Within DFT-HSE06, F on O's site in rutile TiO2 (P42/mnm) (net spin 0 μB at charge +1 and 1 μB at charge 0) (remark: depends on the cell's size; the host also self-traps holes; such barriers missed their lab check, and real ones can be far lower) is found to have a ΔE_b for hole capture, q = 0 (classical, from potential energy curves along the configuration coordinate) of 1.38 eV. Within DFT-r2SCAN, the Na-Ge pair (Na_{i}–Ge_{Si}) in α-quartz silica (N↑ − N↓ equivalent to 0 μB at q = +1 and 1 μB at q = 0, higher-lying local minimum at q = +1) (remark: one charge is never the lowest (negative U); one vibration describes it poorly; such barriers missed their lab check, and real ones can be far lower) is found to have a ΔE_b for hole capture, q = 0 (classical, from potential energy curves along the configuration coordinate) of 0.87 eV. A Na atom occupying a Ga lattice site (Na_{Ga}) in beta-gallium oxide (No. 12) (Ga sublattice position coordinated by 6 O atoms, mean separation 2.00 Å, total spin magnetization 1 μB (charge state -1), 0 μB (charge state -2)) was studied in DFT-HSE06 (remark: the carrier changes its orbital on the way; the host also self-traps holes; from an extrapolated curve; such barriers missed their lab check, and real ones can be far lower), where its ΔE_b for hole capture, q = -2 (classical, from potential energy curves along the configuration coordinate) equals 0.05 eV. The N-Ti pair (N_{i}–Ti_{Hf}) in monoclinic hafnium oxide (N↑ − N↓ equivalent to 0 μB at q = +3 and 1 μB at q = +2, higher-lying local minimum at q = +2) was studied in DFT-HSE06 (remark: it has rearranged away from the named sites; the host also self-traps holes; such barriers missed their lab check, and real ones can be far lower), where its ΔE_b for hole capture, q = +2 (classical, from potential energy curves along the configuration coordinate) equals 1.25 eV and its Marcus barrier height for hole trapping at the defect with charge +2 equals 1.06 eV.